compound, symmetry, case, method, remark, result
monoclinic Ga₂O₃, -, "In on the Ga site neighboring a vacancy on the O sublattice, minimum-energy configuration at every charge state", DD-r²SCAN, the pair may not be bound; not checked against measurements, "relaxation volume (charge state +2, electron reservoir at the VBM) 11.8 Å3; trace of the relaxation volume tensor for q = +2, EF at the CBM 26.2 Å3; slope of defect formation energy vs. (001) biaxial tensile strain, charge state +2, Fermi level at VBM -145 meV/%; strain derivative of the defect formation energy under uniaxial tension along [100], charge state +2, Fermi level at the VBM 15 meV/%"
α-Al₂O₃, R3̄c, "F on the O site neighboring Zn on the Al site, minimum-energy configuration at every charge state", HSE06, not checked against measurements, "relaxation volume (charge state +1, electron reservoir at the VBM) 7.2 Å3; trace of the relaxation volume tensor for q = +1, EF at the CBM 15.4 Å3"